Calculated properties

Compound	Symmetry	System	Method	Result
BaPdNiSi	R3m	cell parameters taken from BaPdNiGa	r2SCAN meta-GGA	density of states within about 0.2 eV of the Fermi level 0.639 states/eV per atom; mean Fermi velocity 4.806 10⁵ m/s; Drude plasma energy (mean over directions) 5.184 eV; Drude plasma energy (in the basal plane) 6.281 eV; resistivity times mean free path, ρλ (mean over directions) 12.18 10⁻¹⁶ Ω m²; resistivity times mean free path, ρλ (in the basal plane) 8.336 10⁻¹⁶ Ω m²
ZnSnBi2	I-42d	under uniaxial strain of -1.5% in the [001] direction	r2SCAN meta-GGA	lowest optical phonon at the zone centre (negative if imaginary) 29.63 cm⁻¹
Mg2ZnCdTe4	Pm	-1.2% biaxial strain in the (001) plane	B1WC	calculated smallest direct gap 2.401 eV
Cd4Hg2Se4TeS	Cm	-	Stillinger-Weber (force field)	lowest optical phonon at the zone centre (negative if imaginary) 47.79 cm⁻¹